First-principles data

ωB97X-D3(BJ) run on Hf(OH)2I2···H2O precursor complex on the gas-phase protolysis pathway to Hf(OH)3I + HI, multiplicity = 1 finished: entropy at 298 K and 1 bar relative to the separated reactants = -141.7 J/(mol K), total Hirshfeld charge on the first reactant's atoms = -0.18 e
ωB97X-D3(BJ) run on gas-phase ligand exchange V(N(CH3)2)4 + AlCl3 → V(N(CH3)2)3Cl + Al(N(CH3)2)Cl2 finished: V-N distance (reacting bond in the first reactant) = 1.85 Å, V-N Mayer bond order (reacting bond in the first reactant) = 0.95, Hirshfeld charge on the V in the first reactant = 0.43 e, Al-Cl distance (reacting bond in the second reactant) = 2.07 Å, Al-Cl Mayer bond order (reacting bond in the second reactant) = 1.27, Hirshfeld charge on the Al in the second reactant = 0.54 e